According to DFT (r2SCAN), SiBCP [R3m] has a formation energy of -0.25 eV atom⁻¹.
According to DFT (r2SCAN), CuBr [P4/nmm] has a formation energy of -0.33 eV atom⁻¹. Experiment gives CuBr (F-43m) a formation enthalpy of -104.6 kJ/mol (298 K).